When BaAuGeTe3 (space group P21/m) is calculated with r2SCAN+rVV10, the PDOS(E_F) of barium 5d orbitals per eV per atom of Ba is 0.21, the PDOS(E_F) of gold 5d orbitals per eV per atom of Au is 0.23, the PDOS(E_F) of germanium 4s orbitals per eV per atom of Ge is 0.49, the PDOS(E_F) of germanium 4p orbitals per eV per atom of Ge is 0.072, the PDOS(E_F) of tellurium 5s orbitals per eV per atom of Te is 0.006 and the PDOS(E_F) of tellurium 5p orbitals per eV per atom of Te is 0.71.

We ran DFT (r2SCAN) on SrPdAuIn2 (space group P4/nmm, tetragonal) and found that its PDOS(E_F) of strontium 4d orbitals per eV per atom of Sr is 0.44, its PDOS(E_F) of palladium 4d orbitals per eV per atom of Pd is 0.21, its PDOS(E_F) of gold 5d orbitals per eV per atom of Au is 0.083, its PDOS(E_F) of indium 5s orbitals per eV per atom of In is 0.055 and its PDOS(E_F) of indium 5p orbitals per eV per atom of In is 0.58.

When Mg5Ni (space group Pmma, orthorhombic) is calculated with DFT (r2SCAN), the PDOS(E_F) of nickel 3d orbitals per eV per atom of Ni is 0.47.

We ran DFT (r2SCAN) on ZrIn (space group P4/mmm, tetragonal) and found that its PDOS(E_F) of zirconium 4d orbitals per eV per atom of Zr is 0.90, its PDOS(E_F) of indium 5s orbitals per eV per atom of In is 0.024 and its PDOS(E_F) of indium 5p orbitals per eV per atom of In is 0.18.

We ran DFT (r2SCAN) on V4WFe5 (space group P4/mmm) and found that its PDOS(E_F) of vanadium 3d orbitals per eV per atom of V is 0.85, its PDOS(E_F) of tungsten 5d orbitals per eV per atom of W is 0.73 and its PDOS(E_F) of iron 3d orbitals per eV per atom of Fe is 0.48.

We ran DFT (r2SCAN) on Ca2Ir2Si2B (space group C2/m) and found that its PDOS(E_F) of calcium 3d orbitals per eV per atom of Ca is 0.20, its PDOS(E_F) of iridium 5d orbitals per eV per atom of Ir is 0.20, its PDOS(E_F) of silicon 3p orbitals per eV per atom of Si is 0.14 and its PDOS(E_F) of boron 2p orbitals per eV per atom of B is 0.14.

We ran r2SCAN+rVV10 on Y6InAs2Te3 (space group C2/m, monoclinic) and found that its PDOS(E_F) of yttrium 4d orbitals per eV per atom of Y is 0.47, its PDOS(E_F) of indium 5s orbitals per eV per atom of In is 0.003, its PDOS(E_F) of indium 5p orbitals per eV per atom of In is 0.39, its PDOS(E_F) of arsenic 4s orbitals per eV per atom of As is 0.003, its PDOS(E_F) of arsenic 4p orbitals per eV per atom of As is 0.050 and its PDOS(E_F) of tellurium 5s orbitals per eV per atom of Te is 0.003.

We ran DFT (r2SCAN) on SrMg4Ag (space group Pmma, orthorhombic) and found that its PDOS(E_F) of strontium 4d orbitals per eV per atom of Sr is 0.95 and its PDOS(E_F) of silver 4d orbitals per eV per atom of Ag is 0.022.

When Ba4InGa3 (space group Pmm2, orthorhombic) is calculated with DFT (r2SCAN), the PDOS(E_F) of barium 5d orbitals per eV per atom of Ba is 0.71, the PDOS(E_F) of indium 5s orbitals per eV per atom of In is 0.028, the PDOS(E_F) of indium 5p orbitals per eV per atom of In is 0.77, the PDOS(E_F) of gallium 4s orbitals per eV per atom of Ga is 0.025 and the PDOS(E_F) of gallium 4p orbitals per eV per atom of Ga is 0.78.

We ran DFT (r2SCAN) on Ti5Ga6 (space group Immm, orthorhombic) and found that its PDOS(E_F) of titanium 3d orbitals per eV per atom of Ti is 0.85, its PDOS(E_F) of gallium 4s orbitals per eV per atom of Ga is 0.016 and its PDOS(E_F) of gallium 4p orbitals per eV per atom of Ga is 0.15.

When La2Ni4InGe3 (space group P-4m2, tetragonal) is calculated with DFT (r2SCAN), the PDOS(E_F) of germanium 4p orbitals per eV per atom of Ge is 0.46.

We ran DFT (r2SCAN) on Sc11In9Ga4 (space group Cmmm, orthorhombic) and found that its PDOS(E_F) of scandium 3d orbitals per eV per atom of Sc is 0.65, its PDOS(E_F) of indium 5s orbitals per eV per atom of In is 0.019, its PDOS(E_F) of indium 5p orbitals per eV per atom of In is 0.13, its PDOS(E_F) of gallium 4s orbitals per eV per atom of Ga is 0.011 and its PDOS(E_F) of gallium 4p orbitals per eV per atom of Ga is 0.16.

We ran r2SCAN+rVV10 on AgSnSb2Te4 (space group P2/m) and found that its PDOS(E_F) of tellurium 5p orbitals per eV per atom of Te is 0.20.

We ran DFT (r2SCAN) on NiPt2Ge3 (space group C2/m, monoclinic) and found that its PDOS(E_F) of nickel 3d orbitals per eV per atom of Ni is 0.44, its PDOS(E_F) of platinum 5d orbitals per eV per atom of Pt is 0.26, its PDOS(E_F) of germanium 4s orbitals per eV per atom of Ge is 0.061 and its PDOS(E_F) of germanium 4p orbitals per eV per atom of Ge is 0.34.

When Ta6NbIr (space group Cmmm) is calculated with DFT (r2SCAN), the PDOS(E_F) of tantalum 5d orbitals per eV per atom of Ta is 0.85, the PDOS(E_F) of niobium 4d orbitals per eV per atom of Nb is 1.11 and the PDOS(E_F) of iridium 5d orbitals per eV per atom of Ir is 0.33.

When ScRu2IrC (space group P4/mmm) is calculated with DFT (r2SCAN), the PDOS(E_F) of scandium 3d orbitals per eV per atom of Sc is 0.030, the PDOS(E_F) of ruthenium 4d orbitals per eV per atom of Ru is 0.51, the PDOS(E_F) of iridium 5d orbitals per eV per atom of Ir is 0.28 and the PDOS(E_F) of carbon 2p orbitals per eV per atom of C is 0.016.

We ran DFT (r2SCAN) on BaRhZnIn2 (space group P4/mmm, tetragonal) and found that its PDOS(E_F) of barium 5d orbitals per eV per atom of Ba is 1.32, its PDOS(E_F) of rhodium 4d orbitals per eV per atom of Rh is 0.68, its PDOS(E_F) of zinc 3d orbitals per eV per atom of Zn is 0.008, its PDOS(E_F) of indium 5s orbitals per eV per atom of In is 0.028 and its PDOS(E_F) of indium 5p orbitals per eV per atom of In is 0.52.

When Pd5AuAl6 (space group Cmmm) is calculated with DFT (r2SCAN), the PDOS(E_F) of palladium 4d orbitals per eV per atom of Pd is 0.17, the PDOS(E_F) of gold 5d orbitals per eV per atom of Au is 0.083 and the PDOS(E_F) of aluminum 3p orbitals per eV per atom of Al is 0.27.

We ran r2SCAN+rVV10 on Y8BiAs3Te4 (space group R-3m, rhombohedral) and found that its PDOS(E_F) of yttrium 4d orbitals per eV per atom of Y is 0.62, its PDOS(E_F) of bismuth 6s orbitals per eV per atom of Bi is 0.003, its PDOS(E_F) of bismuth 6p orbitals per eV per atom of Bi is 0.094, its PDOS(E_F) of arsenic 4s orbitals per eV per atom of As is 0.005, its PDOS(E_F) of arsenic 4p orbitals per eV per atom of As is 0.054 and its PDOS(E_F) of tellurium 5s orbitals per eV per atom of Te is 0.003.

When PdIn2Sn2 (space group I41/amd, tetragonal) is calculated with DFT (r2SCAN), the PDOS(E_F) of palladium 4d orbitals per eV per atom of Pd is 0.22, the PDOS(E_F) of indium 5s orbitals per eV per atom of In is 0.16, the PDOS(E_F) of indium 5p orbitals per eV per atom of In is 0.31, the PDOS(E_F) of tin 5s orbitals per eV per atom of Sn is 0.12 and the PDOS(E_F) of tin 5p orbitals per eV per atom of Sn is 0.37.

We ran r2SCAN+rVV10 on Y8SiTe4Se3 (space group R-3m, rhombohedral) and found that its PDOS(E_F) of yttrium 4d orbitals per eV per atom of Y is 0.66, its PDOS(E_F) of silicon 3p orbitals per eV per atom of Si is 0.082, its PDOS(E_F) of tellurium 5s orbitals per eV per atom of Te is 0.005, its PDOS(E_F) of tellurium 5p orbitals per eV per atom of Te is 0.084 and its PDOS(E_F) of selenium 4p orbitals per eV per atom of Se is 0.049.

When Mg2Ni2Ga3 (space group C2/m) is calculated with DFT (r2SCAN), the PDOS(E_F) of nickel 3d orbitals per eV per atom of Ni is 0.30, the PDOS(E_F) of gallium 4s orbitals per eV per atom of Ga is 0.037 and the PDOS(E_F) of gallium 4p orbitals per eV per atom of Ga is 0.28.

We ran DFT (r2SCAN) on Ni7Pd (space group P-6m2, hexagonal) and found that its PDOS(E_F) of nickel 3d orbitals per eV per atom of Ni is 1.36 and its PDOS(E_F) of palladium 4d orbitals per eV per atom of Pd is 0.69.

When Y6BiP3S2 (space group C2/m, monoclinic) is calculated with DFT (r2SCAN), the PDOS(E_F) of yttrium 4d orbitals per eV per atom of Y is 0.46, the PDOS(E_F) of bismuth 6s orbitals per eV per atom of Bi is 0.002, the PDOS(E_F) of bismuth 6p orbitals per eV per atom of Bi is 0.14, the PDOS(E_F) of phosphorus 3p orbitals per eV per atom of P is 0.068 and the PDOS(E_F) of sulfur 3p orbitals per eV per atom of S is 0.063.

We ran r2SCAN+rVV10 on AgBrCl (space group Cm) and found that its PDOS(E_F) of silver 4d orbitals per eV per atom of Ag is 0.20, its PDOS(E_F) of bromine 4p orbitals per eV per atom of Br is 0.28 and its PDOS(E_F) of chlorine 3p orbitals per eV per atom of Cl is 0.19.

We ran r2SCAN+U on HoCu3Mn4O12 (space group Im-3, cubic) and found that its PDOS(E_F) of holmium 5d orbitals per eV per atom of Ho is 0.005, its PDOS(E_F) of copper 3d orbitals per eV per atom of Cu is 0.051, its PDOS(E_F) of manganese 3d orbitals per eV per atom of Mn is 0.39 and its PDOS(E_F) of oxygen 2p orbitals per eV per atom of O is 0.074.

We ran DFT (r2SCAN) on Ni3RhPt4 (space group I4/mmm, tetragonal) and found that its PDOS(E_F) of nickel 3d orbitals per eV per atom of Ni is 1.19, its PDOS(E_F) of rhodium 4d orbitals per eV per atom of Rh is 1.90 and its PDOS(E_F) of platinum 5d orbitals per eV per atom of Pt is 0.80.

We ran DFT (r2SCAN) on Hf2Co2Pt2ZnAl (space group P-4m2, tetragonal) and found that its PDOS(E_F) of hafnium 5d orbitals per eV per atom of Hf is 0.43, its PDOS(E_F) of cobalt 3d orbitals per eV per atom of Co is 0.22, its PDOS(E_F) of platinum 5d orbitals per eV per atom of Pt is 0.14, its PDOS(E_F) of zinc 3d orbitals per eV per atom of Zn is 0.007 and its PDOS(E_F) of aluminum 3p orbitals per eV per atom of Al is 0.18.

We ran DFT (r2SCAN) on La5FeAg2 (space group Pbam, orthorhombic) and found that its PDOS(E_F) of lanthanum 5d orbitals per eV per atom of La is 0.90, its PDOS(E_F) of lanthanum 4f orbitals per eV per atom of La is 0.088, its PDOS(E_F) of iron 3d orbitals per eV per atom of Fe is 0.31 and its PDOS(E_F) of silver 4d orbitals per eV per atom of Ag is 0.045.

When CmNi2Pt3 (space group P6/mmm) is calculated with DFT (r2SCAN), the Cm 6d PDOS at E_F (states/eV/Cm atom) is 0.29, the Cm 5f PDOS at E_F (states/eV/Cm atom) is 0.059, the PDOS(E_F) of nickel 3d orbitals per eV per atom of Ni is 1.06 and the PDOS(E_F) of platinum 5d orbitals per eV per atom of Pt is 0.66.

We ran r2SCAN+U on Tl2PbNiO6 (space group C2) and found that its PDOS(E_F) of thallium 6s orbitals per eV per atom of Tl is 0.001, its PDOS(E_F) of thallium 6p orbitals per eV per atom of Tl is 0.001, its PDOS(E_F) of lead 6s orbitals per eV per atom of Pb is 0.004, its PDOS(E_F) of lead 6p orbitals per eV per atom of Pb is 0.002, its PDOS(E_F) of nickel 3d orbitals per eV per atom of Ni is 0.086 and its PDOS(E_F) of oxygen 2p orbitals per eV per atom of O is 0.042.

When Mg3HfFe8 (space group R3m, rhombohedral) is calculated with DFT (r2SCAN), the PDOS(E_F) of hafnium 5d orbitals per eV per atom of Hf is 0.68 and the PDOS(E_F) of iron 3d orbitals per eV per atom of Fe is 0.75.